First-principles data

| Formula | Space group | System | Method | Remark | Result |
|---|---|---|---|---|---|
| amorphous phase of In-Ga-Zn-O with 3:1:1 cation stoichiometry | - | O atom (bonded to 2 In, 1 Ga and 1 Zn; 2.64 Å from the defect) at an O vacancy holding one H (charge -1; as H on metal; the missing O was bonded to 2 In and 1 Zn; nearest metals In at 1.6 Å, In at 2.1 Å, In at 2.2 Å, Zn at 2.6 Å and Zn at 3.1 Å) | r²SCAN | such values missed their lab check; a learned potential made the glass; it may ionize in a larger cell; metals trap two of the electrons, and in HSE06 such forms are almost never as stable as charge +1 | quadrupole coupling C_Q of ¹⁷O -0.71 MHz; field-gradient asymmetry η 0.43 |
| GaN | - | nitrogen-on-gallium antisite (N(Ga)), charge +2, Cs symmetry, local vibrational mode: the highest of 7, mainly a stretch of N-N | PBEsol at r2SCAN's lattice | - | harmonic wavenumber 1145 cm-1 |
| low-density amorphous InGaZnO4 (5.24 g/cm³) | - | O atom (bonded to 1 In and 2 Ga; 3.54 Å from the defect) at an O vacancy holding one H (charge +1; as H on metal; the missing O was bonded to 1 In and 2 Zn; nearest metals In at 1.9 Å, Zn at 2.2 Å, Zn at 2.3 Å, Zn at 3.3 Å and In at 4.1 Å) | HSE06 on r2SCAN geometries | such values missed their lab check; a learned potential made the glass; includes a lasting rearrangement of the glass | quadrupole coupling C_Q of ¹⁷O 6.32 MHz |
| Cu(111) surface carrying 9.1 adsorbed oxygen atoms per nm², with no termination before adsorption | - | A = 0.66 nm² per surface cell | r2SCAN+rVV10 | a rebuilt layer, which a real surface needn't reach | mean Bader charge before the modification (surface Cu bonded to 1 O of the added atoms) 0.01 e; mean Bader charge after the modification (surface Cu bonded to 1 O of the added atoms) 0.24 e; mean length of the intact back bonds to Cu before the modification (surface Cu bonded to 1 O of the added atoms) 2.514 Å; mean length of the intact back bonds to Cu after the modification (surface Cu bonded to 1 O of the added atoms) 2.577 Å |
| scission of the Si-N bond of SiF3-NHSiH3 (a Si3N4 model cluster) by NH2O⁻ in aqueous solution | - | with 3 extra explicit water molecules and 1 M etchant, via an associative route | ωB97M-V/C-PCM//B3LYP-D4 | this method missed its lab check; the change with temperature is unreliable; ωB97M-V's Si-N barriers are far below those from measured etch rates | log10 of the Eyring rate per bond in s⁻¹ (80 °C, 1 mol/L of etchant) 7.6 |
| SiGe (F-43m) with Ga on 0.926% of the Si sites (2.2×10²⁰ cm⁻³) | - | ordered alloy, periodic array of neutral dopants, at the undoped r2SCAN lattice, no spin-orbit coupling | r²SCAN | not checked against measurements | energy of the conduction valley at L relative to the band edge (undoped host) 0.421 eV; change on doping in the energy of the conduction valley at L relative to the band edge 0.000 eV |
| bare (0001) β-Si3N4 | - | C atom (bonded to 3 H and Al, and to Si of the surface; one of 2 alike) of intact adsorbed AlMe3, surface coverage 0.67 nm⁻² | PBEsol ΔSCF on r2SCAN+rVV10 geometries | its lab check passed, but had no case like this; the surface is metastable, as it has a lower form; at best metastable, as a reacted form is lower | core-level C 1s binding energy (from the vacuum level of the adsorbate-free surface, calibrated to one measured line) 290.35 eV |
| α-quartz SiO2 | P3221 | C on Si's site next to interstitial K, charge +1, atom: O with 1 C at 1.43 Å, 1 Si at 1.66 Å and 1 K at 2.39 Å, 1.4 Å from the defect | HSE06 ΔSCF on r2SCAN geometries | such values missed their lab check | core-level O 1s binding-energy shift (relative to the perfect crystal) 1.31 eV |
| isolated neutral He–Al atom pair | - | lowest electronic state found, relative to the separated-atom limit | scalar-relativistic Hartree-Fock | not checked against measurements | interaction energy (0.25 Å apart) 430.0 eV; interaction energy (0.3 Å apart) 302.1 eV; interaction energy (0.35 Å apart) 225.1 eV; interaction energy (0.4 Å apart) 174.7 eV; interaction energy (0.45 Å apart) 138.0 eV; interaction energy (0.5 Å apart) 109.1 eV |
| SiC | P6_3mc | (3,1) single Shockley-type stacking fault on (0001), polytype 4H, Zhdanov indices towards the silicon face, 3% out-of-plane tensile strain, constant-stress enthalpy rather than bare energy, supercell with a fault every 52 Å | HSE06 on r2SCAN geometries | not checked against measurements | computed band gap without the fault 2.943 eV |
| free-standing HfO2 slab (parent phase: tetragonal P42/nmc, orientation: (100), cation layers: 8) | - | reference cell for hkl: 3.6 × 3.6 × 5.2 Å, adsorbate loading per face: 5 H2O per 37 Å² | one-shot HSE06 on r2SCAN+rVV10 orbitals and geometries | not checked against measurements; it may have no barrier to the lower form; some molecules are loosely bound and turn easily; sensitive to the arrangement of H; only metastable; the k-mesh can miss a band edge | ionisation energy (mean of both faces) 6.83 eV; electron affinity (mean of both faces) 0.68 eV; computed band gap (counting any surface states) 6.16 eV |
| V2Nb4Si5 | Ibam | r²SCAN geometry, c < a < b setting | PBEsol | - | mean Fermi velocity 2.70 ×10⁵ m/s |
| gas-phase insertion WH2Cp2 + SiCl2 → WH(SiHCl2)Cp2 | - | - | ωB97X-D3(BJ) | - | W-H distance (broken bond, in the product) 3.41 Å; W-H Mayer bond order (broken bond, in the product) 0.00; W-Si distance (new bond in the product) 2.47 Å; W-Si Mayer bond order (new bond in the product) 0.95; Si-H distance (new bond in the product) 1.49 Å; Si-H Mayer bond order (new bond in the product) 0.95 |
| Al,F-codoped t-HfO2 (P42/nmc) with 3.12% Al on the cation sublattice and 1.56% F on the anion sublattice | - | σ = 0, single SQS configuration, Hf31AlO63F | r2SCAN+rVV10 | the tetragonal cell is distorted, and is tetragonal only on average; the atoms moved further after the cell was relaxed, which leaves some stress | density 10.375 g/cm³; effective polar phonon frequency 256 cm-1 |
| B2 YRh | Pm-3m | r2SCAN structure | LAK | - | mean Fermi velocity 6.86 ×10⁵ m/s |
| amorphous Ga-Zn oxide (Ga:Zn = 1:2) | - | Zn atom (bonded to 3 O and 1 H; to 4 O without the defect; 1.72 Å from the defect) at interstitial H (charge -1; as H on metal; nearest metals Zn at 1.7 Å, Zn at 1.7 Å, Zn at 2.8 Å, Ga at 2.8 Å and Zn at 3.1 Å) | HSE06 on r2SCAN geometries | such values missed their lab check; a learned potential made the glass; usually not the lowest form at this charge; the sign means little, as η is near 1 | quadrupole coupling C_Q of ⁶⁷Zn -19.3 MHz |
| gas-phase dissociative ionization e⁻ + 4-MeC6H4NH2 → C7H7⁺ (SMILES Cc1cc[c]cc1) + NH2 + 2 e⁻ | - | parent molecule: 4-methylaniline | B2GP-PLYP-D3(BJ)//ωB97X-D3(BJ) | this method's mean absolute error is over its lab check's limit | thermochemical threshold energy at 0 K 12.46 eV |
| baddeleyite (ZrO2) | - | substitutional aluminum on the zirconium site (Al(Zr)), charge +1, spin 1, about C1 symmetry, nucleus: O with 1 Al at 1.98 Å and 3 Zr at 2.20 to 2.64 Å, 3.05 Å from the atom with the most spin | r2SCAN on HSE06 geometries | a lower, rearranged state exists | quadrupole coupling eQVzz/h of ¹⁷O -1.72 MHz; net spin on the atom (in its Voronoi cell) 0.098 electrons |
| the gas-phase protolysis WOCl4 + (CH3)2NNH2 → WO(CH3N(CH3)NH)Cl3 + HCl | - | - | ωB97X-D3(BJ) | - | activation entropy at 298 K and 1 bar (from separated reactants, singlet path) -194.9 J/(mol K); zero-point contribution to the activation enthalpy (from separated reactants, singlet path) -5.6 kJ/mol |
| wurtzite ZnO | P63mc | Mg on Zn's site next to interstitial H, charge +1, Cs symmetry, local vibrational mode: the 3rd highest of 7 found about its light atoms, a bend or wag of H across its bond to O | RPBE at r2SCAN's lattice | - | harmonic wavenumber 613 cm-1 |
| reaction RuO(PhEt)* → Ru(PhEt)* + O* on Ru(10-11) | - | PhEt: ethylbenzene | r2SCAN+rVV10//rev-vdW-DF2 | the same calculation in rev-vdW-DF2 missed its lab check | activation barrier from the adsorbed reactant 0.47 eV |
| (2×2) phase of fcc-site O on Ir(111) at 1/4 ML coverage | - | F atom (bonded to Ir of the surface) of adsorbed atomic F, surface coverage 0.98 nm⁻² | PBEsol ΔSCF on r2SCAN+rVV10 geometries | not checked against measurements | core-level F 1s binding-energy shift (relative to F bonded to H in gaseous HF, after adding the adsorbate-free surface's work function) -6.54 eV |
| HfO2 in the polar orthorhombic Pca2_1 structure with La replacing 3.12% and Gd replacing 3.12% of the cations, charge-balanced by vacancies on 1.56% of the O sites | - | stress-free, one Hf30LaGdO63 SQS, monodomain, 1 = long axis, 3 = polarization direction with fluorite as the nonpolar reference | LDA | not checked against measurements | piezoelectric constant d33 -3.1 pm/V; piezoelectric constant d31 -0.9 pm/V; piezoelectric constant d32 -2.5 pm/V; piezoelectric constant d15 -1.5 pm/V; piezoelectric constant d24 7.3 pm/V; piezoelectric constant d33,f of a clamped film (along c) -4.26 pm/V |
| adsorbed cyclo[CH(SiH3)CHCHCHCH] species on (011)-oriented, silicon-terminated RhSi (isostructural with MnP, axes chosen so that b < a < c) | - | - | detailed balance with unit sticking on optB88-vdW//rev-vdW-DF2 | the same calculation in rev-vdW-DF2 missed its lab check on binding energies; a pose with a barely broken bond is lower; some starts fell apart, so it may be short-lived | log10 of the desorption rate constant in s⁻¹ (200 °C) 2.0; log10 of the desorption rate constant in s⁻¹ (300 °C) 5.1; log10 of the desorption rate constant in s⁻¹ (400 °C) 7.2 |
| C substituting for Si at the Σ5 (310)[001] symmetric tilt grain boundary in fluorite NiSi2 | - | one solute atom per 0.92 nm² | r²SCAN | not checked against measurements; the fracture surfaces are metastable; a lower, rearranged form isn't counted; the cut leaves faces that lie above the crystal's plain ones | Rice-Wang change in the work of separation per solute atom (negative if embrittling) (solute at its most stable site on either fracture surface) -0.18 eV; change in the work of separation per area (solute at its most stable site on either fracture surface) -0.03 J/m²; free-surface segregation energy from a substitutional site in bulk NiSi2 (negative if bound) (solute at its most stable site on either fracture surface) -2.31 eV |
| a Si dangling bond (backed by three O) near the interface of SiO2 on Si0.5Ge0.5(001) strained to Si | - | 3.6 Å into the amorphous SiO2 from interface 2, total charge +1, reaction: Si-H + H on an anion → bare Si + H2 | r2SCAN + harmonic transition-state theory | one path at one site in one model; only H's modes are counted; no tunnelling; the same calculation in HSE06 missed its lab check | kinetic isotope effect on the forward rate, hydrogen over deuterium (at 125 °C) 4.2; kinetic isotope effect on the forward rate, hydrogen over deuterium (at 400 °C) 2.5; kinetic isotope effect on the reverse rate, hydrogen over deuterium (at 125 °C) 1.7; kinetic isotope effect on the reverse rate, hydrogen over deuterium (at 400 °C) 1.8 |
| amorphous phase of In-Ga-Zn-O with 2:3:1 cation stoichiometry | - | O atom (bonded to 1 In and 2 Ga at 1.84 to 2.14 Å), quenched sample no. 1, free of defects | r²SCAN | such values missed their lab check; a learned potential made the glass | quadrupole coupling C_Q of ¹⁷O 5.94 MHz; field-gradient asymmetry η 0.30 |
| Bi adatom on a free-standing 1T-PtSe2 monolayer with a nearest-neighbour Se divacancy across the layer, one vacancy in the top and one in the bottom face | - | - | HSE06+rVV10 on r2SCAN+rVV10 geometries | not checked against measurements; leaving the opening costs more | barrier to pass through the sheet from where it lands 1.77 eV |
| amorphous Al2O3 surface at a coverage of 7.2 OH per nm² | - | C atom (in a molecule with no bond to the surface; bonded to H and 2 C; one of 2 alike) of intact adsorbed thiophene, surface coverage 0.90 nm⁻² | HSE06 ΔSCF on r2SCAN+rVV10 geometries | not checked against measurements; one small patch, and a learned potential made the glass; the surface is metastable, as it has a lower form; a bond of the surface opens | core-level C 1s binding-energy shift (relative to C bonded to H and 2 C in gaseous thiophene) -0.84 eV |
| RuLu | Pm-3m | - | r2SCAN + SOC | not checked against measurements | ballistic conductance per area (across the (001) plane) 0.985 ×10¹⁵ S/m²; ballistic conductance per area (across the (110) plane) 1.09 ×10¹⁵ S/m²; ballistic conductance per area (across the (111) plane) 1.11 ×10¹⁵ S/m²; ballistic conductance per area (mean over all planes) 1.07 ×10¹⁵ S/m² |
| Sn at the coincidence interface of Al(111) with Al2-terminated α-Al2O3(0001) | - | one solute atom per 0.83 nm², matched at 3:1 surface cells, rotated by 30°, Al2O3 strained by 2.8% and 2.8% | r²SCAN | this method missed its lab check; an idealized interface, with no sites tried inside the Al2O3; the interface's composition is only metastable; the fracture surfaces are metastable; the host has moments that may be an artifact; the conductor would break within itself first | Rice-Wang change in the work of separation per solute atom (negative if embrittling) (solute on the Al fracture surface) -0.75 eV; change in the work of separation per area (solute on the Al fracture surface) -0.14 J/m² |
| dissociative electron attachment to gas-phase MoO2H yielding Mo(O)H⁻ + O | - | - | r2SCAN-D4//ωB97X-D3(BJ) | not checked against measurements; a ground state's spin is unsure | thermochemical threshold energy at 0 K 5.39 eV |